Calculated properties

| formula | space group | functional | net magnetic moment [μB/atom] |
|---|---|---|---|
| TaBa₂TlO₆ | C2/m | DFT (r2SCAN) | 0.00 |